Computed values

According to HSE06 on r²SCAN+rVV10 geometries, a freestanding (101)-oriented HfO2 thin film 6 cation layers thick, cut from the ferroelectric orthorhombic Pca2_1 phase (polar axis c, with 3 H2O taken up on each face and 1 × (H⁺ taken off on the positive face and H⁺ added on the negative face) per 36 Å² cell) (remark: this method missed its lab check; sensitive to the arrangement of H; the k-mesh can miss a band edge) has an ionisation energy from the bulk band edge (polarisation's positive face) of 6.12 eV and an ionisation potential from the bulk valence band maximum at the negatively polarised face of 6.25 eV.
According to r²SCAN+rVV10, a free-standing (100) film of 4 cation layers cut from antipolar orthorhombic (Pbca) ZrO2 (indexed on a 10.1 × 5.3 × 5.1 Å cell, bare) (remark: not checked against measurements; the k-mesh can miss a band edge) has an average ionization potential of the two surfaces of 7.40 eV, an average electron affinity (EA) of the top and bottom surfaces of 3.28 eV and a computed band gap (counting any surface states) of 4.12 eV.
According to one-shot HSE06 on r²SCAN+rVV10 orbitals and geometries, a free-standing (001) film of 6 cation layers cut from polar orthorhombic (Pca21) Hf0.5Zr0.5O2 (polar axis c, Hf and Zr in alternate planes, with 4 H2O taken up on each face and 1 × (H⁺ taken off on the positive face and H⁺ added on the negative face) per 26 Å² cell) (remark: this method missed its lab check; some molecules are loosely bound and turn easily; sensitive to the arrangement of H; the k-mesh can miss a band edge) has an ionisation energy from the bulk band edge (polarisation's positive face) of 7.32 eV and an ionisation potential from the bulk valence band maximum at the negatively polarised face of 7.48 eV.